Calculated properties

AlTaO₄ (C2/m), (001) slab, terminated by 2 O over Al, from the bulk band edges by HSE06 => CBM depth below vacuum 2.5 eV
Al2SbAs (P-4m2), (112) surface, ending in Al over AlSbAs, from the bulk band edges by HSE06 => CBM depth below vacuum 4.0 eV
In(SeO₃)(OH) (P1̄), (010) slab, terminated by 2 O over Se, from the bulk band edges by HSE06 => CBM depth below vacuum 2.7 eV
Ca3VN3 (Cmcm), (010) surface, ending in 3 Ca over 3 N, from the bulk band edges by r2SCAN => CBM depth below vacuum 1.3 eV
V₃AsTe₃ (P6₃/m), (112̄0) slab, terminated by Te over Te, VTe and V, from the bulk band edges by r2SCAN => CBM depth below vacuum 5.1 eV
rhombohedral LaGaO₃, (101̄1) slab, terminated by a half-occupied layer of LaO over O, from the bulk band edges by r2SCAN => CBM depth below vacuum 1.2 eV
Na₂UTeO₇ (Ama2), (110) slab, terminated by O over O and O, from the bulk band edges by HSE06 => CBM depth below vacuum 4.0 eV
AgAl(SO₄)₂ (C2/m), (001) slab, terminated by a half-occupied layer of Ag over O, from the bulk band edges by r2SCAN => CBM depth below vacuum 1.7 eV
LiO₃ (Imm2), (110) slab, terminated by O over LiO, from the bulk band edges by r2SCAN => CBM depth below vacuum 4.9 eV
ordered Cd₀.₇₅Zn₀.₂₅Te (I4̄2m), (110) slab, terminated by CdZnTe₂ over Te, from the bulk band edges by HSE06 => CBM depth below vacuum 4.0 eV
C₁₂H₂₄MgO₂ (P1̄), (010) slab, terminated by H (out of H₂C) over H (out of 4 H), H, a half-occupied layer of C, a half-occupied layer of C, 3 H (out of 4 H), H, HC (out of H₂C) and H₂C, from the bulk band edges by r²SCAN+rVV10 => CBM depth below vacuum -0.2 eV
BaSrLaBiO6 (P-1), (001) surface, ending in O over BaSr, O and O, from the bulk band edges by HSE06 => CBM depth below vacuum 1.6 eV
half-Heusler TiPtSn (F4̄3m), (100) slab, terminated by a half-occupied layer of Pt over TiSn, from the bulk band edges by r2SCAN => CBM depth below vacuum 3.7 eV
BeO (P42/mnm), (100) surface, ending in BeO over BeO, from the bulk band edges by r2SCAN => CBM depth below vacuum -0.6 eV; vs experiment: BeO (P63mc): electron affinity 1.5 eV
La₃RhO₆ (R3̄), (213̄4) slab, terminated by La₃RhO₆ over La₃RhO₆, from the bulk band edges by HSE06 => CBM depth below vacuum 0.9 eV
Cu₂MgSiTe₄ (I4̄2m), (101) slab, terminated by a half-occupied layer of Mg over Te, from the bulk band edges by HSE06 => CBM depth below vacuum 4.0 eV
Pd(SeO₃)₂ (P2₁/c), (011) slab, terminated by O over Se and O, from the bulk band edges by r2SCAN => CBM depth below vacuum 6.9 eV
Rb₂SnAs₂ (Ibam), (110) slab, terminated by Rb over As, from the bulk band edges by HSE06 => CBM depth below vacuum 0.9 eV
Cu₄HfTe₄ (I4̄2m), (101) slab, terminated by a half-occupied layer of Cu over Te, from the bulk band edges by r²SCAN+rVV10 => CBM depth below vacuum 3.3 eV
CaCu₂O₄ (Pmna), (111) slab, terminated by O over Cu, from the bulk band edges by HSE06 => CBM depth below vacuum 4.8 eV
Ca2Al(SO4)2ClF2·4H2O (I4/m), (100) surface, ending in 2 H (out of O2H2) over O, 2 O (out of O2H2) and 2 H, from the bulk band edges by r2SCAN => CBM depth below vacuum 1.4 eV
MgAu2F8 (P21/c), (011) surface, ending in F over F, Au, F and F, from the bulk band edges by r2SCAN => CBM depth below vacuum 7.2 eV
ordered Mg₀.₂₅Hg₀.₇₅Te (Pmn2₁), (010) slab, terminated by MgHgTe₂ over Hg₂Te₂, from the bulk band edges by HSE06 => CBM depth below vacuum 4.6 eV
ordered GeSe₀.₅S₀.₅ (P2₁/m), (001) slab, terminated by Ge over Se, from the bulk band edges by HSE06 => CBM depth below vacuum 3.5 eV